Formula  Space group  Theory  Result
AuF3  R-3c  r2SCAN meta-GGA  electron mass (in the ab plane) 0.77 m_e; electron mass (along c) 0.69 m_e
C2H9NO6P2  P-1  r²SCAN+rVV10  electron mass (at 27° from [1−1−1]) 0.64 m_e; electron mass (at 22° from a) 0.80 m_e; electron mass (at 10° from [1−11]) 0.92 m_e